DFT results

1. La4PdAg3 (P4/mmm): HSE06 calculated band-gap energy 0.00 eV